r2SCAN+rVV10 gives CeNpSSe<sub>2</sub> in Cmcm, no. 63 a mean atomic volume of 26.8 Å³/atom. r2SCAN predicts that Ca2Pd3Ga9 in C2/c has a mean atomic volume of 17.1 Å³/atom. r2SCAN gives Ti2PdGe2 in C2/m a mean atomic volume of 16.0 Å³/atom. r2SCAN predicts that sodium platinum oxide (Na<sub>4</sub>Pt<sub>3</sub>O<sub>8</sub>) in R-3m, no. 166 has a mean atomic volume of 12.6 Å³/atom.